Computed values

According to optB86b-vdW, HfSnSeTe3 (Pm) has a DOS near E<sub>F</sub> (about ±0.2 eV) of 0.298 states/eV per atom.
According to r2SCAN meta-GGA, Ca2 Ir4 Li1 Si3 (P-4m2) has a DOS near E<sub>F</sub> (about ±0.2 eV) of 0.315 states/eV per atom, a VRH shear modulus G of 62.33 GPa, a Young's modulus (Voigt–Reuss–Hill average) of 164.2 GPa, an elastic constant C<sub>11</sub> of 239.7 GPa, an elastic constant C<sub>12</sub> of 99.33 GPa and an elastic constant C<sub>13</sub> of 115.1 GPa.
At the rev-vdW-DF2 level, Hf2 Se4 Te2 V1 (P3m1) shows a DOS near E<sub>F</sub> (about ±0.2 eV) of 0.293 states/eV per atom, a DOS spin polarization near E<sub>F</sub> of 5.48 % and a maximum local spin moment of 0.978 μB.
At the r2SCAN meta-GGA level, As2 La2 O2 Ti1 Zn1 (P-4m2) (uniaxially strained by +0.75% along [100]) shows a DOS near E<sub>F</sub> (about ±0.2 eV) of 0.488 states/eV per atom, an energy difference ΔE with respect to the unstrained lattice of 0.462 meV/atom and a stress along the uniaxial loading direction (positive for tension) of 0.979 GPa.
At the MS2 level, Ag1 Au1 Bi8 (C222) (cell parameters taken from AgAuSn<sub>8</sub>) (remark: doubtful) shows a DOS near E<sub>F</sub> (about ±0.2 eV) of 0.451 states/eV per atom.
At the r2SCAN meta-GGA level, C2 Si1 Sn1 (Pmm2) shows a DOS near E<sub>F</sub> (about ±0.2 eV) of 0.289 states/eV per atom and a mean Fermi velocity ⟨v<sub>F</sub>⟩ of 6.638 10⁵ m/s.
According to BEEF-vdW, Al1 Hf1 Pt2 (Fm-3m) has a DOS near E<sub>F</sub> (about ±0.2 eV) of 0.538 states/eV per atom and a mean Fermi velocity ⟨v<sub>F</sub>⟩ of 6.318 10⁵ m/s.
According to SOGGA, Co6 Ir1 Ta1 (P4/mmm) has a DOS near E<sub>F</sub> (about ±0.2 eV) of 1.392 states/eV per atom, a DOS spin polarization near E<sub>F</sub> of 13.23 % and a maximum local spin moment of 0.969 μB.
According to DFT (PBEsol), Ta2AlC MAX phase (P63/mmc) has a DOS near E<sub>F</sub> (about ±0.2 eV) of 0.335 states/eV per atom.
According to DFT (PBEsol), Ag1 Br3 Rb1 (I4/m) has a DOS near E<sub>F</sub> (about ±0.2 eV) of 0.232 states/eV per atom.
According to DFT-LDA, Fe1 Ru3 (Pmm2) has a DOS near E<sub>F</sub> (about ±0.2 eV) of 0.946 states/eV per atom and a mean Fermi velocity ⟨v<sub>F</sub>⟩ of 4.223 10⁵ m/s.
At the DFT (PBEsol) level, ε-niobium nitride (under an applied pressure of 3 GPa) shows a DOS near E<sub>F</sub> (about ±0.2 eV) of 0.554 states/eV per atom.
According to OFR2, C1 Cu1 S2 Ta2 (P3m1) has a DOS near E<sub>F</sub> (about ±0.2 eV) of 0.237 states/eV per atom.
According to DFT-LDA, B2 Ce1 Co3 (P6/mmm) (+3% (0001) biaxial strain) has a DOS near E<sub>F</sub> (about ±0.2 eV) of 0.799 states/eV per atom.
At the vdW-DF level, Cu1 Ir1 O4 (Cmmm) shows a DOS near E<sub>F</sub> (about ±0.2 eV) of 0.761 states/eV per atom, a DOS spin polarization near E<sub>F</sub> of 12.58 % and a maximum local spin moment of 0.050 μB.
According to HSE06 hybrid DFT, Au2 Ta1 (Immm) has a DOS near E<sub>F</sub> (about ±0.2 eV) of 0.239 states/eV per atom, a mean Fermi velocity ⟨v<sub>F</sub>⟩ of 6.691 10⁵ m/s, a VRH shear modulus G of 74.95 GPa, a Young's modulus (Voigt–Reuss–Hill average) of 200.7 GPa, a ν (Hill average) of 0.339 and an isotropic aggregate V<sub>P</sub> of 4.061 km/s.